Ir2Si [Pnma, no. 62], r2SCAN structure, axes b < a < c by r2SCAN + Boltzmann transport with a constant relaxation time (remark: this method missed its lab check on Hall coefficients for a constant mean free path; a component's sign depends on the scattering that is assumed) → low-field ordinary Hall constant at 295 K for a field applied along the a direction (positive if hole-like) 4.38 ×10⁻¹⁰ m³/C, low-field ordinary Hall constant at 295 K for a field applied along the b direction (positive if hole-like) 2.02 ×10⁻¹⁰ m³/C, initial slope dρ_H/dB of the ordinary Hall resistivity at 295 K for B ∥ c (negative if electron-like) 1.02 ×10⁻¹⁰ m³/C, ordinary ⟨RH⟩ (295 K, B → 0, orientation average) 2.48 ×10⁻¹⁰ m³/C
otherwise clean GaAs(111)B-2×2, reaction Cl* → Cl(g) (desorption of a radical) at a surface As adatom, a neighbouring As bears nothing, 1.66 nm² cell by r2SCAN+rVV10 (remark: not checked against measurements) → E_desorption 1.55 eV
amorphous Si3N4 film surface with NH2 and NH site densities of 4.3 and 4.3 nm⁻², respectively, reaction N-H* + HfCp(OMe)3 → N-Hf(C5H5)(OMe)2* + MeOH (HfCp(OMe)3 = (cyclopentadienyl)trimethoxohafnium), 1.16 nm² cell by r2SCAN+rVV10 (remark: one patch of a glass that a learned potential made; the slab has a lower form) → net Bader charge of the reacting N atom at the TS -1.76 e, net Bader charge of the reacting H atom at the TS 0.57 e, net Bader charge of the reacting Hf atom at the TS 2.55 e, net Bader charge of the reacting O atom at the TS -1.23 e
monoclinic HfO2(-111) hydroxylated to 2.3 bridged and 2.3 terminal OH groups/nm², Cl atom (bonded to Al, and to Hf of the surface; one of 2 alike) of intact adsorbed AlCl3, coverage 0.76 per nm² by PBEsol ΔSCF on r2SCAN+rVV10 geometries (remark: not checked against measurements) → Cl 2p3/2 CLS vs. Al-bonded Cl in gas-phase AlCl3 -2.62 eV
wurtzite-type Al0.67Sc0.33N with lanthanum substituted on 8.33% of the cation sites, (0001) film at +3% biaxial strain, one quasi-random Al28Sc16La4N48 cell by r2SCAN+rVV10 → mean in-plane Born effective charge of Al (plane normal to c) 2.69 e, Z*33(Al), mean, with axis 3 along c 2.81 e, mean in-plane Born effective charge of Sc (plane normal to c) 3.01 e, Z*33(Sc), mean, with axis 3 along c 3.43 e, mean in-plane Born effective charge of La (plane normal to c) 3.79 e, Z*33(La), mean, with axis 3 along c 3.78 e
an O vacancy near the interface of amorphous HfO2 on amorphous InGaZn4O7, 0.9 Å into the amorphous InGaZn4O7 from interface 2 by HISS (remark: one site in one model; shallow levels aren't counted; a nearby site is lower; a lower state of another sort isn't counted; a lower structure may be missing) → equilibrium trap charge state with EF at Ev of a-InGaZn4O7 2 e, stable charge state with the Fermi level at the conduction band minimum of a-InGaZn4O7 0.00 e
In-Ga-Zn oxide (amorphous, 2:1:1 metal atomic ratio), O atom (bonded to 2 In and 1 Ga; 3.07 Å from the defect) at interstitial H (charge +1; as a hydroxyl; nearest metals Zn at 2.3 Å, Ga at 2.4 Å, Zn at 2.9 Å, Zn at 3.0 Å and In at 3.0 Å) by r²SCAN (remark: such values missed their lab check; a learned potential made the glass; the structure isn't a minimum in HSE06) → oxygen-17 quadrupolar coupling C_Q 5.77 MHz, ηQ 0.50
4H-SiC, Mn interstitial by DD-RSH-CAM (remark: a lower state may be missing; less sure for a partly filled d or f shell; a charge may not be stable; this method missed its lab check) → (0/-) thermodynamic transition level above the valence band edge 3.27 eV, (0/-) thermodynamic transition level below the conduction band edge 0.07 eV
Ti at the coincidence interface of Ru(0001) with O-terminated α-quartz SiO2(0001), most stable site, one solute atom per 0.82 nm², matched at 13:4 surface cells, rotated by 13.9°, SiO2 strained by -0.9% and -0.9% by r²SCAN (remark: an idealized interface, with no sites tried inside the SiO2; a lower, rearranged form isn't counted) → shortest Ti-O distance from the solute 1.95 angstrom, Bader charge of solute Ti 1.90 e, Voronoi cell volume of the Ti solute 13.1 Å³
antipolar orthorhombic (Pbca) Hf0.5Zr0.5O2, clamped to the polar phase's (111) plane at +3% biaxial strain, in its own lowest orientation, one quasi-random Hf16Zr16O64 cell by r²SCAN (remark: not checked against measurements) → theoretical E_gap 4.29 eV
In-Ga-Zn oxide (amorphous, 5:1:3 metal atomic ratio), Ga atom (neighbours O at 1.82, 1.83 and 1.86 Å; nearest metal Zn at 2.84 Å; 1.65 Å from the defect) with the most spin in its sphere at an O vacancy (charge +1; the missing O was bonded to 1 In, 1 Ga and 1 Zn; nearest metals Ga at 1.6 Å, Zn at 1.7 Å, In at 2.3 Å, Zn at 3.4 Å and In at 3.5 Å) by r²SCAN (remark: not checked against measurements; a learned potential made the glass; it may ionize in a larger cell; this method's Ga and In couplings were 30 to 70% too small in two measured radicals; the isotropic part lacks core polarization; this form is never the stable one in HSE06) → A_iso(⁶⁹Ga) 1157 MHz, principal value of A(⁶⁹Ga) with the smallest magnitude 1095 MHz, ⁶⁹Ga hyperfine coupling Ayy (intermediate-magnitude principal value) 1097 MHz, ⁶⁹Ga hyperfine tensor eigenvalue of greatest magnitude 1278 MHz
Mo [Im-3m], step along [01-1] (that of faces tilted towards (111)) on the (211) surface, unreconstructed, one layer high, from the vicinal (433) surface with terraces 6.3 Å wide by RPBE on rescaled PBEsol geometries (remark: the same calculation in r2SCAN+rVV10 missed its lab check; depends on the convention for the terraces' area, here their perpendicular projection) → step energy per repeat unit along the edge 268 meV, ledge energy per unit length 59.6 meV/Å